First-principles data

crystal & case & theory & remark & result \\
\hline
bare germanium (100) with p(2×2) dimer buckling & one impact of a neutral 50 eV Ar atom, at normal incidence, aiming point 0.1 Å from the highest Ge atom, line of incidence 0.10 Å from surface Ge and 1.87 Å from Ge at a depth of 1.6 Å, substrate at 0 K, depths relative to the highest substrate atom, positive into the substrate & r²SCAN molecular dynamics & the slab is thin for this impact; one trajectory, not a mean & depth coordinate of the projectile at time 33.7 fs -1.51 Å; depth coordinate of the projectile at time 47.5 fs -2.09 Å; depth coordinate of the projectile at time 62 fs -2.71 Å \\
CH$_{3}$CH(CH$_{3}$)OH* → CH$_{3}$CH(CH$_{2}$)OH* + H* on Ru(0001) precovered with 5.9 Cl/nm² & cell cross-section 1.02 nm^2 & harmonic transition-state theory on optB88-vdW//rev-vdW-DF2 & the same calculation in rev-vdW-DF2 missed its lab check on clean surfaces' barriers; may be too fast, as any rise to the separated fragments isn't counted & log10(k$_{1}$/s⁻¹), forward step, T = 200 °C 4.3; log10(k$_{1}$/s⁻¹), forward step, T = 300 °C 5.6; log10(k$_{1}$/s⁻¹), forward step, T = 400 °C 6.5 \\
a-Ga-Zn-O (cation ratio Ga:Zn = 1:2) & O atom (bonded to 2 Ga and 1 Zn; 3.22 Å from the defect) at an O vacancy holding one H (charge -1; as H on metal; the missing O was bonded to 1 Ga and 3 Zn; nearest metals Ga at 1.7 Å, Zn at 1.9 Å, Zn at 2.1 Å, Zn at 2.3 Å and Ga at 3.5 Å) & DFT-r2SCAN & not checked against measurements; a learned potential made the glass; metals trap two of the electrons, and in HSE06 such forms are almost never as stable as charge +1; without the cell's charged background, about 0.2 eV higher per unit of positive charge; with the core hole its sign may differ & initial-state O 1s core-level binding energy shift relative to the O average in the defect-free film -0.20 eV; initial-state ΔBE(O 1s) vs. the same atom without the defect -0.12 eV \\
clean (100) surface of Si$_{0.5}$Ge$_{0.5}$ with a p(2×2) arrangement of buckled dimers & one impact of a neutral 50 eV Ar atom, incident along the normal, aimed at a point 0.1 Å from the highest Si atom, on a line that passes 0.10 Å from Si 0.9 Å below the top and 1.97 Å from Ge 3.1 Å below the top, slab at 0 K, at the moment of the greatest force on the projectile & r²SCAN molecular dynamics & one trajectory, not a mean & net force on the projectile 88.6 eV/Å; distance between the projectile and the nearest Si atom 1.33 Å; projectile kinetic energy 15.08 eV \\
alpha-alumina & carbon-on-oxygen substitution paired with a calcium-on-aluminum substitution (CO–CaAl), ground-state structure at each charge state q & DFT-r2SCAN & not checked against measurements & lowest eigenvalue of the elastic dipole tensor in charge state +1, with the Fermi level at the VBM (positive for lattice expansion) 20.6 eV; intermediate principal value of the elastic dipole tensor (positive = expansive) for charge state +1, Fermi level at the VBM 25.5 eV; highest principal component of the elastic dipole tensor, P$_{max}$ (charge state +1, Fermi level at the valence band maximum, positive for expansion of the host) 41.6 eV \\
α-cristobalite SiO$_{2}$(101) surface with a single-silanol density of 4.9 nm⁻² & reaction O-Fe(acac)2* + H2O → O-Fe(OH)(acac)* + Hacac (co-reactant's ligand exchange; following O-H* + Fe(acac)3 → O-Fe(acac)2* + Hacac; the grafted Fe is bonded to one O of the surface), periodic surface cell, 1.63 nm² & HSE06-D3(BJ)//r²SCAN+rVV10 & not checked against measurements & precursor-state adsorption energy before reaction (negative = bound) -0.79 eV; ΔE$_{rxn}$ from the separated reactants to the separated products 0.75 eV; reaction energy from separated reactants to adsorbed products, before desorption 0.12 eV; E$_{des}$ (product) 0.63 eV \\
a single Ti adatom on Pt(111) under 3% of biaxial compression & - & transition-state theory on RPBE with r²SCAN+rVV10's prefactor & not checked against measurements & per-path rate constant for hopping in the lowest-barrier direction at 25 °C 6.7e+09 s⁻¹; per-path rate constant for hopping in the lowest-barrier direction at 100 °C 2.4e+10 s⁻¹; per-path rate constant for hopping in the lowest-barrier direction at 250 °C 1.1e+11 s⁻¹ \\
amorphous In-Zn oxide (In:Zn = 1:1) & O atom (bonded to 2 In and 2 Zn; 3.56 Å from the defect) (the higher in coupling of 2 such) at an O vacancy (charge +2; the missing O was bonded to 1 In and 2 Zn; nearest metals Zn at 2.0 Å, Zn at 2.1 Å, In at 2.2 Å, Zn at 3.4 Å and Zn at 3.6 Å) & LAK on r²SCAN geometries & such values missed their lab check; a learned potential made the glass; the sign means little, as η is near 1 & C_Q(¹⁷O) 2.45 MHz \\